First-principles data

Crystal; Symmetry; Theory; Enthalpy of formation [eV atom⁻¹]; measured
Tl2HgSb2Te5; R3m; r²SCAN+rVV10; -0.2; -
K2MnV2O7; C2/m, monoclinic; r²SCAN+U; -2.4; -
HgO; Cmcm; r²SCAN+rVV10; -0.4; HgO (red, orthorhombic, Pnma): formation enthalpy -90.71 kJ/mol (298.15 K)
Na3CuTe2; Ibam, orthorhombic; r²SCAN; -0.8; -
ZrIr; Pnma, orthorhombic; r²SCAN; -1.0; -
CdClF; P31m, trigonal; r²SCAN; -1.8; -
Hf2Co11; P-1, triclinic; r²SCAN; 0.0; -
InIr2NbS6; R3; r²SCAN+rVV10; -0.6; -
ThO(TeO3); P2_1/m, monoclinic; r²SCANh; -2.5; -
U2Os6B; Fm-3m, cubic; r²SCAN; -0.3; -
NaMn4As3; P4/mmm, tetragonal; GGA-PBE; -0.2; -
Pb5Bi2O8; P4mm, tetragonal; r²SCAN+rVV10; -1.2; -